DFT results

Compound & Space group & Method & Remark & Result \\
\hline
K$_{3}$TcO$_{3}$ & No. 63 & HSE06 & - & theoretical direct band gap 3.21 eV \\
Th(C$_{2}$O$_{4}$)$_{2}$·2H$_{2}$O & No. 15 & HSE06 & - & theoretical direct band gap 5.21 eV; theoretical E$_{g}$^SOC 5.16 eV; theoretical direct band gap with SOC 5.19 eV \\
Ca$_{3}$GeO$_{4}$Cl$_{2}$ & No. 62 & HSE06 & - & theoretical direct band gap 5.92 eV; theoretical E$_{g}$^SOC 5.92 eV \\
Ag$_{2}$SnF$_{6}$ & No. 136 & HSE06 & - & theoretical direct band gap 3.31 eV; theoretical E$_{g}$^SOC 3.17 eV; theoretical direct band gap with SOC 3.23 eV \\
K$_{2}$SrNpCl$_{8}$ & No. 10 & HSE06 & - & theoretical direct band gap 2.35 eV \\
C3H4N4 & P-1 & HSE06 & - & theoretical direct band gap 3.60 eV; theoretical E$_{g}$^SOC 3.53 eV \\
Na$_{5}$AgF$_{6}$ & No. 12 & r²SCAN & - & theoretical direct band gap 3.32 eV \\
Cs$_{3}$VO(CO$_{3}$)(O$_{2}$)$_{2}$ & No. 8 & GW (G0W0@r2SCAN) & - & theoretical direct band gap 5.57 eV; renormalisation factor Z at the valence-band maximum 0.75; QP weight at the CBM 0.75; theoretical E$_{g}$^SOC 5.45 eV; theoretical direct band gap with SOC 5.57 eV \\
C$_{10}$H$_{10}$Br$_{2}$O$_{2}$ & No. 9 & HSE06 & - & theoretical direct band gap 2.68 eV; theoretical E$_{g}$^SOC 2.67 eV \\
Pb3O2(TeO3) & Cmc21 & HSE06 & - & theoretical direct band gap 3.30 eV; theoretical E$_{g}$^SOC 3.25 eV; theoretical direct band gap with SOC 3.28 eV \\
PrYCl$_{3}$ & No. 12 & HSE06 & 4f levels left out & theoretical direct band gap 1.17 eV \\
Ba$_{2}$La$_{2}$MnW$_{2}$O$_{12}$ & No. 166 & HSE06 & - & theoretical direct band gap 2.49 eV; theoretical E$_{g}$^SOC 2.46 eV \\